B on Ga's site next to Li on Ga's site in wurtzite GaN in P63mc (charge -1, spin 1/2, about C1 symmetry) was studied in DD-PBE0 on HSE06 geometries, where its summed spin population Σρ(B) equals -0.01 electrons, its summed spin population Σρ(Ga) equals 0.00 electrons, its summed spin population Σρ(Li) equals 0.02 electrons and its summed spin population Σρ(N) equals 1.00 electrons.
The magnesium–boron complex (Mg(C)–B(C)) in cubic diamond (C) (0 charge state, S = 1/2, symmetry close to Cs) was studied in DFT-HSE06, where its summed spin population Σρ(B) equals 0.00 electrons, its summed spin population Σρ(C) equals 0.94 electrons and its summed spin population Σρ(Mg) equals 0.06 electrons.
B on C's site next to Cl on C's site in 4H-SiC in P63mc (4H polytype, charge +1, spin 1/2, on the hexagonal site of C and the quasi-cubic site of C, about Cs symmetry) was studied in DD-PBE0 on HSE06 geometries, where its summed spin population Σρ(B) equals 0.00 electrons, its summed spin population Σρ(C) equals 0.30 electrons, its summed spin population Σρ(Cl) equals 0.02 electrons and its summed spin population Σρ(Si) equals 0.69 electrons.
The vacancy–beryllium complex (V(N)–Be(B)) in cubic BN in F-43m (q = +1, S = 1/2, approximately C_3v symmetry) was studied in DFT-HSE06, where its summed spin population Σρ(B) equals 0.69 electrons, its summed spin population Σρ(Be) equals 0.12 electrons and its summed spin population Σρ(N) equals 0.19 electrons.